Computed values

Calculations on a neutral Se vacancy in NiSe2V2O10 (space group P-1) (30-atom cell, from the pure elements) with r2SCAN meta-GGA (remark: doubtful: it includes the strain energy of another functional's geometry) yield a defect formation energy of 5.1 eV.